Task: estimate the SOGGA result for ZnInGaTe4 in I-4.
Answer: harmonic mean of the directional hole effective masses 0.175 m_e

Q: What does r2SCAN+D3(BJ)-ATM give for rhombohedral Ca2AlBiO6 in R3 (remark: doubtful)?
A: The harmonic mean of the directional hole effective masses is 2.991 m_e.

Task: estimate the r²SCAN result for tetragonal zirconium orthogermanate in I-4m2.
Answer: harmonic mean of the directional hole effective masses 4.667 m_e

Q: What does r²SCAN give for rhombohedral ordered MgS0.25Se0.25Te0.5 in R3m?
A: The harmonic mean of the directional hole effective masses is 0.544 m_e.

Q: What does GGA-PBEsol give for hexagonal BaSr5O6 in P-62m?
A: The harmonic mean of the directional hole effective masses is 0.783 m_e, the modulus of rigidity (Hill average) is 43.70 GPa, the Young's modulus E in the Hill approximation is 112.2 GPa, the max. Γ phonon freq. (computed cell) is 465.3 cm-1, the BaO–SrO mixing energy (P63/mmc endmembers as reference) is 10.93 meV per atom and the Poisson's ratio ν_H in the Hill approximation is 0.284.

Task: estimate the DFT-LDA result for Cs2LiAgThO4 in Cm (remark: doubtful).
Answer: harmonic mean of the directional hole effective masses 2.282 m_e

Q: What does r2SCAN+D3(BJ)-ATM give for monoclinic ZnCd2Al3Bi3Te3 in Cm?
A: The harmonic mean of the directional hole effective masses is 0.085 m_e and the CdAlBiTe–ZnAlBiTe mixing energy (R3m endmembers as reference) is -1.126 meV per atom.

Q: What does r²SCAN give for tetragonal MgAl2Se4 in P-42m (remark: doubtful)?
A: The harmonic mean of the directional hole effective masses is 0.891 m_e.

Task: estimate the r²SCAN result for orthorhombic Ba2Y2AgAuSe2Te4 in Amm2.
Answer: harmonic mean of the directional hole effective masses 0.338 m_e

Task: estimate the optPBE-vdW result for monoclinic GaAl2BSb4 in Pm (remark: doubtful: the gap is so narrow that the bands may be inverted).
Answer: harmonic mean of the directional hole effective masses 0.072 m_e

Task: estimate the r²SCAN result for trigonal CaInVF6 in P312.
Answer: harmonic mean of the directional hole effective masses 3.087 m_e and maximum spin magnetic moment on a single atom 1.649 Bohr magnetons

Q: What does EV93 give for KVCl6 in F-43m (remark: doubtful)?
A: The harmonic mean of the directional hole effective masses is 2.120 m_e.